According to r2SCAN, Sc2Rh6P [Fm-3m] has an elastic modulus c11 of 308 GPa, an elastic modulus c12 of 149 GPa and an elastic modulus c44 of 55.9 GPa. At the r2SCAN level, tetragonal AgThPO [P4/nmm, No. 129] shows an elastic modulus c11 of 250 GPa, an elastic modulus c12 of 88.1 GPa, an elastic modulus c13 of 85.1 GPa, an elastic modulus c33 of 156 GPa, an elastic modulus c44 of 62.6 GPa and an elastic modulus c66 of 78.7 GPa. According to r2SCAN, hexagonal Zn₆Ag₂Pd [P6̄2m, No. 189] has an elastic modulus c11 of 156 GPa, an elastic modulus c12 of 107 GPa, an elastic modulus c13 of 77.5 GPa, an elastic modulus c33 of 130 GPa and an elastic modulus c44 of 5.1 GPa. According to r2SCAN, Y4PdPt5 [C2/m] has an elastic modulus c46 of -2.0 GPa.